First-principles data

Compound	Space group	Case	Theory	Remark	Result
reaction Al(CH3)* + H* → Al* + CH4* on Al-terminated γ-TiAl(110)	-	-	rev-vdW-DF2	-	Al-C distance in the transition state (breaking bond) 2.17 Å; C-H distance in the transition state (forming bond) 1.48 Å; magnitude of the transition state's imaginary frequency (rigid slab) 1371 cm-1; zero-point correction to the forward barrier -0.04 eV
bare wurtzite ZnO(10-10)	-	ordered monolayer of the phosphonic acid C12H27O3P (R-PO(OH)2 → RPO3H* + H*, R = dodecyl, H* on a surface anion), 2.39 molecules per nm², 2 per cell	BEEF-vdW on rev-vdW-DF2 geometries	this kind of calculation missed its lab check; such changes were mostly too negative	change in work function on coating (the step in the vacuum level, with no band bending) -0.37 eV
c-Ge (Fd-3m) at a substitutional Si doping level of 8.1×10²⁰ cm⁻³ (atomic fraction 1.85%)	-	periodic array of neutral dopants, at the undoped r2SCAN lattice, no spin-orbit coupling, conduction band edge taken at L	TASK on r2SCAN geometries	the same calculation in HSE06 missed its lab check; other states lie between the host-like edges; the band edge that is followed isn't the host's outermost in this method	computed change in the band gap on doping (between the host-like band edges) 0.017 eV
Ru(0001), with a quarter layer of O in hcp hollows (2×2)	-	surface Ru atom (bonded to O and 9 Ru, and to Cl of the adsorbate; 1.1 Å below the adsorbate-free surface's top heavy atom; one of 2 alike) beside intact adsorbed MoOCl4, coverage 0.99 per nm²	r2SCAN on r2SCAN+rVV10 geometries	at best metastable, as a reacted form is lower	Bader charge of Ru (ground state) 0.34 e; Bader charge of Ru (with the core hole, counting its charge) 0.01 e
tetragonal WSi2	I4/mmm, no. 139	free-standing 0.68 nm thick (110) film, 3 atomic layers, with 5.6 F atoms/nm² adsorbed in an ordered layer on the top face	r2SCAN meta-GGA	not checked against measurements; magnetic here, unlike the bulk, perhaps spuriously	adsorption energy per F atom (against ½ F2, negative if bound, without zero-point energy) -3.77 eV
transition state in the aqueous cleavage of the Ti-O bond of Ti(OH)3-OSi(OH)3 (a cluster model of a silicate of Ti) by OH⁻	-	3 further explicit waters, etchant at 1 mol/L, hydrolysis; at this point: Ti-O breaks	ωB97M-V/SMD//B3LYP-D4	the vibrations don't confirm a saddle	Ti-O Wiberg bond order (bond to the leaving group) 0.09; intrinsic atomic orbital charge on the central Ti 1.40 e; intrinsic atomic orbital charge on the leaving O -0.92 e
LuSi	Cmcm	Si vacancy	RPBE + dilute-defect thermodynamics	the same calculation in r2SCAN missed its lab check on diffusion in compounds	effective (Arrhenius) formation energy at 300 °C (stoichiometric crystal) 1.85 eV; effective (Arrhenius) formation energy at 300 °C (0.2 at.% excess Lu) 0.00 eV; effective (Arrhenius) formation energy at 300 °C (0.2 at.% excess Si) 3.08 eV
Si-doped GaN (P63mc, 6.25% of Ga sites substituted, 2.7×10²¹ cm⁻³)	-	periodic array of neutral dopants, at the undoped r2SCAN lattice, no spin-orbit coupling	r2SCAN meta-GGA	not checked against measurements	Fermi level above the conduction band edge (undoped host with as many electrons in rigid bands) 1.883 eV; density of states at the Fermi level (undoped host with as many electrons in rigid bands) 3.7e+21 per eV per cm³